Computed values

Crystal  Symmetry  Case  Method  Remark  net spin moment [μ_B/atom]
RuRhCoNi2  Cm  -  r2SCAN meta-GGA  -  1.0
Ti2IrO5  C2/m  (100) surface, 9.6 Å film  vdW-DF2  -  0.0
hexagonal RbMnBr₃  P6₃/mmc  -  HISS  not the ground state  1.0
trigonal LaVN₂(101̄0) slab  P3₁21  16.0 Å film  HSE12s  -  0.3
orthorhombic MnFeGe  Pnma  -  HISS  -  1.9
tetragonal MnFe₂Ni₃  P4/mmm  -  DFT (PBEsol)  -  1.3
tetragonal Rh₄CoAl₅  P4/mmm  -  DFT-LDA  -  0.0
trigonal H₂CoO₂  P3̄m1  ultrathin sheet, 3 layers  rev-vdW-DF2  -  0.6
InMnVF6  P312  (11-20) surface, 8.2 Å film  r²SCAN+rVV10  -  0.8
cubic PuTe(110) slab  Fm3̄m  10.9 Å film  DFT-LDA  -  2.9
orthorhombic CePtZn  Pnma  -  r²SCAN+SOC  doubtful  0.2
monoclinic Pt₂Pd₂Ni₅(100) slab  C2/m  10.4 Å film  r2SCAN meta-GGA  -  0.6
Mn2AlO6  -  (10-10) film, about 8 Å thick (on the ordered crystal's own axes), with Cr for the outermost Mn  DFT-LDA  -  0.2
tetragonal PrPd₂Si₂  I4/mmm  -  PBEsol+SOC  not the ground state  0.4
Gd2Au2Sn  P4/mbm  (100) surface, 3.9 Å film  MS0  -  3.0
hexagonal HfFe₆Sn₆(101̄1) slab  P6/mmm  12.2 Å film  r2SCAN meta-GGA  not the ground state  1.2